Calculated properties

crystal, symmetry, system, theory, remark, result
luzonite Ga0.75Al0.25As, -, "carbon on the gallium site (C_Ga), an ordered alloy", r2SCAN with HSE06 band edges, this method missed its lab check on levels, zero phonon line (hole capture at charge 0) 1.06 eV; relaxation energy (hole capture at charge 0) 0.11 eV; mean phonon energy (hole capture at charge 0) 28 meV; lower bound on the Huang Rhys factor (hole capture at charge 0) 3.9; classical barrier to nonradiative capture (hole capture at charge 0) 2.03 eV; emission width at 300 K (hole capture at charge 0) 0.19 eV
N-vacancy defect near the interface between Al2SiO5 and GaN(0001), -, "6.2 Å into the GaN from interface 2, the N face, (000-1), of GaN against Al2SiO5, total charge +2, reaction: H in the N vacancy → the vacancy + H on a nearby anion", DFT (r2SCAN), one path at one site in one model; the products have a lower arrangement; only H's modes are counted; not checked against measurements, zero-point correction to the forward barrier (with hydrogen) 0.011 eV; zero-point correction to the forward barrier (with deuterium) 0.008 eV; zero-point correction to the reverse barrier (with hydrogen) -0.157 eV; zero-point correction to the reverse barrier (with deuterium) -0.111 eV; zero-point correction to the reaction energy (with hydrogen) 0.168 eV; zero-point correction to the reaction energy (with deuterium) 0.119 eV
monoclinic hafnium oxide, No. 14, "carbon on the oxygen site adjacent to niobium on the hafnium site (C_O–Nb_Hf), charge +3, on the O site with 3 Hf at 2.04 to 2.14 Å, atom: O with 1 C at 1.50 Å, 1 Nb at 2.12 Å and 2 Hf at 2.33 to 2.51 Å, 1.5 Å from the defect", DFT (r2SCAN), -, Bader charge of O (ground state) -1.17 e; change in the Bader charge of O (from the perfect crystal) 0.12 e
"SiO2(101) (α-cristobalite, 4.9 NH2 nm⁻²)", -, "Sn atom (in C6H18N3Sn; bonded to 3 N, and to N of the surface) of the adsorbed product of the step N-H* + Sn(NMe2)4 → N-Sn(NMe2)3* + HNMe2, coverage 0.61 per nm²", HSE06 ΔSCF on r2SCAN+rVV10 geometries, "its lab check passed, but had no case like this; one of several forms of this termination; the surface is metastable, as it has a lower form; its calibration, in a metal, may not carry over; the product may have lower forms", "core-level Sn 3d5/2 binding energy (from the vacuum level of the adsorbate-free surface, calibrated to one measured line) 490.83 eV"
reaction AlH2(MeCp)* → AlH(MeCp)* + H* on Al-terminated D023-ZrAl3(110), -, -, RPBE//rev-vdW-DF2, -, activation barrier from the adsorbed reactant 0.36 eV; energy of the transition state relative to the gas-phase reactant -1.18 eV
cubic yttrium oxide, No. 206, "calcium on the yttrium site adjacent to zirconium on the yttrium site (Ca_Y–Zr_Y), charge -1, spin 1/2, on the Y site with 6 O at a mean 2.28 Å and the Y site with 6 O at a mean 2.28 Å, about C1 symmetry, nucleus: Ca with 6 O at 2.35 to 2.44 Å, part of the defect, 3.57 Å from the atom with the most spin", hybrid DFT (HSE06), the isotropic part lacks core polarization, principal ⁴³Ca hyperfine value (smallest in size) -0.39 MHz; principal ⁴³Ca hyperfine value (middle in size) -0.40 MHz; principal ⁴³Ca hyperfine value (largest in size) -0.52 MHz
the reaction SiH4* → SiH3* + H* on Si/Ti-terminated C54-TiSi2(131) (axes a < b < c), -, -, harmonic transition-state theory on r2SCAN+rVV10//rev-vdW-DF2, the same calculation in rev-vdW-DF2 missed its lab check on barriers, "log10 of the forward rate constant in s⁻¹ (200 °C) 12.7; log10 of the forward rate constant in s⁻¹ (300 °C) 12.8; log10 of the forward rate constant in s⁻¹ (400 °C) 12.8; log10 of the backward rate constant in s⁻¹ (300 °C, per site at unit coverages) 7.0; log10 of the reaction probability per collision from the gas (300 °C) 0.0"
layered hexagonal (held flat) GaN with Sr on 12.5% of the cation sites and Ge on 12.5% of the cation sites, -, "stress-free, one quasi-random Ga36Sr6Ge6N48 cell", r2SCAN+rVV10, the same calculation in HSE06 missed its lab check, calculated band gap (counting any defect levels) 1.1 eV
3C-SiC, F-43m, "Ni on Si's site, 3C polytype, charge +1, spin 1/2, about C3v symmetry, nucleus: Ni with 4 C at 1.92 to 1.93 Å, part of the defect and with the most spin", PBEsol on HSE06 geometries, "transition-metal guests' couplings missed their lab check; the orbital term is left out, and may be large", axial ⁶¹Ni hyperfine coupling b (A∥ = a + 2b) -40.8 MHz
protonolysis reaction In(CH3)2F(g) + HF(g) → In(CH3)F2(g) + CH4(g), -, -, ωB97X-D3(BJ), -, "activation entropy at 298 K and 1 bar (from separated reactants, singlet path) -135.3 J/(mol K); zero-point contribution to the activation enthalpy (from separated reactants, singlet path) -1.7 kJ/mol"
a-In-Zn-O (cation ratio In:Zn = 1:1), -, "In atom (bonded to 6 O; 3.97 Å from the defect) at an O vacancy (charge 0; the missing O was bonded to 1 In and 3 Zn; nearest metals In at 1.5 Å, Zn at 1.9 Å, Zn at 2.2 Å, Zn at 2.9 Å and Zn at 3.3 Å)", LAK on r2SCAN geometries, "such values missed their lab check, which had only other elements; a learned potential made the glass", quadrupole coupling C_Q of ¹¹⁵In -27 MHz
amorphous In-Ga-Zn-O (In:Ga:Zn = 2:1:2), -, "O atom (bonded to 1 In, 1 Ga and 1 Zn at 1.80 to 2.10 Å), defect-free, quenched sample 5", HSE06 on r2SCAN geometries, "such values missed their lab check; a learned potential made the glass; the sign means little, as η is near 1", quadrupole coupling C_Q of ¹⁷O -3.60 MHz
w-aluminum nitride, -, "gallium on the aluminum site adjacent to a nitrogen monovacancy (Ga_Al–V_N), net spin 1 μB at charge +2 and 0 μB at charge +1", hybrid DFT (HSE06), such values missed their lab check, "relaxation energy (charge +2, from the geometry of charge +1) 1.05 eV; Huang Rhys factor (charge +2, from the geometry of charge +1) 34; effective phonon energy (charge +2, along the +2/+1 configuration coordinate) 27 meV; relaxation energy (charge +1, from the geometry of charge +2) 1.20 eV; Huang Rhys factor (charge +1, from the geometry of charge +2) 32; effective phonon energy (charge +1, along the +2/+1 configuration coordinate) 33 meV"
PtAl2, Fm-3m, "fluorite-type structure, in biaxial tension in (110), equal strains in the plane, free along its normal", RPBE, past the first instability in r2SCAN, mean in-plane true stress (at 4% biaxial strain) 4.49 GPa; mean in-plane true stress (at 4.9% biaxial strain) 4.70 GPa; mean in-plane true stress (at 5.2% biaxial strain) 4.68 GPa; mean in-plane true stress (at 5.4% biaxial strain) 4.66 GPa; mean in-plane true stress (at 5.7% biaxial strain) 4.56 GPa; mean in-plane true stress (at 6% biaxial strain) 4.35 GPa
reaction Mo(PhMe)2* → Mo(cyclo[C(CH2)CHCHCHCHCH])(PhMe)* + H* on Mo(110) precovered with 9.1 H per nm², -, 1.75 nm² cell, rev-vdW-DF2, this method missed its lab check on clean surfaces' barriers; any barrier to entering the layer is left out, energy of the transition state relative to the gas-phase reactant -1.47 eV
rutile tin dioxide, No. 136, "aluminum on the tin site adjacent to niobium on the tin site (Al_Sn–Nb_Sn), charge +1, spin 1/2, about Cs symmetry, nucleus: O with 1 Al at 2.03 Å and 2 Sn at 2.22 to 2.25 Å, with the most spin", PBEsol on HSE06 geometries, -, isotropic ¹⁷O hyperfine coupling a -18.4 MHz; axial ¹⁷O hyperfine coupling b (A∥ = a + 2b) -66.7 MHz; quadrupole coupling eQVzz/h of ¹⁷O -3.31 MHz; net spin on the atom (in its Voronoi cell) 0.465 electrons
Ni(CH2CHCH2)2 adsorbed on δ-Ni2Si(100) (b < a < c setting) with Ni termination, -, -, RPBE//rev-vdW-DF2, the same calculation in rev-vdW-DF2 missed its lab check on binding energies, harmonic free energy of adsorption at 10 Pa (200 °C) 0.00 eV; harmonic free energy of adsorption at 10 Pa (300 °C) 0.28 eV; harmonic free energy of adsorption at 10 Pa (400 °C) 0.57 eV
β-Ga2O3, C2/m, "Be on Ga's site, tetrahedral Ga site, charge +1, no free-carrier scattering, 1e20 defects/cm³, averaged over directions", r2SCAN + T-matrix and Boltzmann transport, this method missed its lab check on dopants that give free carriers; the defect's scattering is probably a little low, lattice thermal conductivity at 200 K 20.7 W/(m K); lattice thermal conductivity at 400 K 10.8 W/(m K); lattice thermal conductivity at 600 K 7.46 W/(m K)
Al0.25Ga0.75N with SiO2 films on its polar faces, -, N atom (bonded to 1 Si at 1.80 Å and 3 Ga at 2.00 to 2.02 Å; 3.3 Å from the defect's centre; 0.5 Å into the Al0.25Ga0.75N from the interface at the N face (000-1) of Al0.25Ga0.75N) at an N dangling bond (backed by two Al and one Ga) with O in place of the N (charge 0; 1.0 Å into the Al0.25Ga0.75N from the interface at the N face (000-1) of Al0.25Ga0.75N) in a stack, PBEsol ΔSCF on HSE06 geometries, atoms' shifts narrowly missed their lab check; one small model of the interface, core-level N 1s binding-energy shift (relative to the same atom without the defect) 0.12 eV; initial-state part of the N 1s shift (relative to the same atom without the defect) 0.14 eV; final-state (screening) part of the N 1s shift (relative to the same atom without the defect) -0.02 eV
rutile titanium dioxide, No. 136, "fluorine on the oxygen site adjacent to magnesium on the titanium site (F_O–Mg_Ti), charge 0, spin 1/2, about C1 symmetry, nucleus: Ti with 6 O at 1.85 to 2.11 Å, 2.11 Å from the atom with the most spin", r2SCAN on HSE06 geometries, this charge is never the stable one; in a test radical the isotropic part was over 25% off the all-electron value, isotropic ⁴⁷Ti hyperfine coupling a 4.30 MHz; axial ⁴⁷Ti hyperfine coupling b (A∥ = a + 2b) -0.24 MHz
"bare tetragonal W2N(001), of the β-Mo2N type", -, "etch step *NH + HF(g) → F (on 1 W) + *NH-H (HF splitting its H-F bond; once the site has reacted with 1 HF), 1.46 nm² cell", r2SCAN+rVV10, "the saddle covers only a later part of the step; the surface is metastable, as it has a lower form", zero-point correction to the activation barrier (from the adsorbed state) 0.02 eV; zero-point correction to the transition-state energy (relative to the separated reactants) 0.03 eV
hydroxyl-covered monoclinic ZrO2(-111) with a bridging OH density of 4.5 × 10¹⁴ cm⁻², -, "C atom (bonded to O and Co; one of 2 alike) of intact adsorbed CoCp(CO)2, coverage 0.75 per nm²", PBEsol ΔSCF on r2SCAN+rVV10 geometries, "not checked against measurements; less sure, as electrons probably drifted into a level that the hole pulls down", core-level C 1s binding-energy shift (relative to C bonded to O and Co in gaseous CoCp(CO)2) -0.46 eV
amorphous In-Ga oxide (In:Ga = 2:1), -, "O atom (bonded to 3 In and 1 Ga; 2.97 Å from the defect) at an O vacancy (charge +2; the missing O was bonded to 2 In and 1 Ga; nearest metals In at 2.2 Å, In at 2.2 Å, Ga at 2.9 Å, In at 3.1 Å and Ga at 3.2 Å)", DFT (r2SCAN), such values missed their lab check; a learned potential made the glass, quadrupole coupling C_Q of ¹⁷O -1.20 MHz; field-gradient asymmetry η 0.32
reactant complex of the gas-phase oxidative addition Ir(C2H4)Cp + N2H4 → Ir(C2H4)(NH2)2Cp, -, singlet, r2SCAN-D4//ωB97X-D3(BJ), not checked against measurements, enthalpy at 298 K relative to the separated reactants -136.4 kJ/mol
gas-phase EI fragmentation pathway LaCl3(CO) + e⁻ → LaCl2(CO) + Cl⁺ + 2e⁻, -, -, CCSD(T)//ωB97X-D3(BJ), not checked against measurements, thermochemical threshold energy at 0 K 17.92 eV
amorphous In-Ga-Zn-O (In:Ga:Zn = 5:1:6), -, "Zn atom (bonded to 4 O; 2.88 Å from the defect) at an O vacancy (charge +2; the missing O was bonded to 2 In and 2 Zn; nearest metals In at 2.2 Å, Zn at 2.5 Å, Zn at 2.5 Å, Zn at 2.9 Å and Zn at 3.2 Å)", DFT (r2SCAN), "not checked against measurements; a learned potential made the glass; includes a lasting rearrangement of the glass; without the cell's charged background, about 0.2 eV higher per unit of positive charge; with the core hole its sign may differ", initial-state Zn 1s binding-energy shift (relative to its element's mean in the defect-free film) 0.24 eV; initial-state Zn 1s binding-energy shift (relative to the same atom without the defect) 0.02 eV
palladium silicide, No. 189, "Re dissolved, rich limits set by the pure elements or spontaneous vacancies, ignoring other compounds", RPBE on r2SCAN geometries, the same calculation in r2SCAN missed its lab check, "equilibrium activation energy of diffusion by Pd vacancies, from its most stable site (Pd-rich) 2.71 eV; equilibrium activation energy of diffusion by Pd vacancies, from its most stable site (Si-rich) 1.65 eV"
hexagonal lanthanum oxide, -, "nitrogen on the oxygen site adjacent to a lanthanum monovacancy (N_O–V_La), charge +1, at a 4-fold site of O, C1 symmetry, local vibrational mode: the highest of 3", RPBE at r2SCAN's lattice, "its lab check passed, but had no case like this", harmonic wavenumber 1017 cm-1
hydroxylated (0001) surface of α-Al2O3 with a bridging OH density of 15.3 nm⁻², -, "reaction Ni(CO)4 → Ni(CO)3* + CO (neutral ligand's displacement), 1.37 nm² cell", transition-state theory on ωB97M-V//r2SCAN+rVV10, not checked against measurements, "log10 of the rate of crossing the barrier in s⁻¹ (from the gas at 1 Torr, per free site, 100 °C) -3.3; log10 of the rate of crossing the barrier in s⁻¹ (from the gas at 1 Torr, per free site, 200 °C) -2.0; log10 of the rate of crossing the barrier in s⁻¹ (from the gas at 1 Torr, per free site, 300 °C) -1.1; log10 of the rate of crossing the barrier in s⁻¹ (from the gas at 1 Torr, per free site, 400 °C) -0.4; log10 of the rate constant of crossing the barrier in s⁻¹ (from the adsorbed state, 100 °C) 2.2; log10 of the rate constant of crossing the barrier in s⁻¹ (from the adsorbed state, 200 °C) 4.7"
wurtzite zinc oxide, -, "silver on the zinc site adjacent to magnesium on the zinc site (Ag_Zn–Mg_Zn), charge 0, spin 1/2, about C1 symmetry, nucleus: O with 3 Zn at 1.94 to 1.99 Å and 1 Ag at 2.08 Å, 2.08 Å from the atom with the most spin", r2SCAN on HSE06 geometries, in a test radical the isotropic part was over 25% off the all-electron value, isotropic ¹⁷O hyperfine coupling a -28.6 MHz; axial ¹⁷O hyperfine coupling b (A∥ = a + 2b) -25.5 MHz
bare Ru(0001), -, "band of the symmetric N-C stretch of CH3 bonded to N (one mode per cell) at the reacting site before the step NMe2* + H* → HNMe2 (earlier: HNMe2 dissociates at a bond to H), 1.0 nm² cell", DFT-PBEsol, not checked against measurements, "infrared intensity (per cell, field normal to the surface) 3.8 km/mol"
bare GaSb(110) surface, -, "reaction NH3(g) → NH2* + H* (dissociative adsorption; NH2 goes to the Ga atom and H to the Sb atom) at two bonded surface atoms (bare Ga and bare Sb), 1.58 nm² cell", ωB97M-V//r2SCAN+rVV10, r2SCAN+rVV10 missed its lab check on barriers, activation barrier (from the adsorbed state) 2.29 eV; transition-state energy (relative to the separated reactants) 1.05 eV; reverse barrier 0.83 eV